Simulation summary

monoclinic ordered Ga₀.₆Al₀.₄P (C2, #5), (100) surface, thickness t = 12.9 Å; GGA-PBEsol; surface energy per unit area: 1.3 J m-2
NiAs-type CoS (P63/mmc), (10-10) surface, 11.4 Å film; HISS (remark: doubtful: it includes the strain energy of another functional's geometry); surface energy per unit area: 0.6 J m-2
orthorhombic SrGeOSe₂ (P2₁2₁2₁, #19), (100) surface, thickness t = 4.6 Å; GGA-PBEsol; surface energy per unit area: 0.3 J m-2
tetragonal Sc₂RuPd (P4/mmm, #123), (110) surface, thickness t = 6.8 Å; HSE (remark: doubtful: it includes the strain energy of another functional's geometry); surface energy per unit area: 1.9 J m-2
orthorhombic SrCaZnAs₂ (Cmc2₁, #36), (010) surface, thickness t = 8.2 Å; PET-MAD-S 1.6 (machine-learned potential); surface energy per unit area: 0.9 J m-2
tetragonal Sc₂Ge (P4/nmm, #129), (100) surface, thickness t = 10.1 Å; r²SCAN; surface energy per unit area: 1.4 J m-2
rhombohedral HfTi₃C₂N₂ (R3m, #160), (112̄0) surface, thickness t = 6.1 Å; r²SCAN; surface energy per unit area: 3.3 J m-2
ThCu2P2 (P-3m1), (11-20) surface, 5.9 Å film; HSE; surface energy per unit area: 1.2 J m-2